Computed values

Crystal  Symmetry  Theory  Average distance from the Pd site to its 12 nearest neighbors [Å]
VPd₂Ni₂  No. 12  r²SCAN  2.634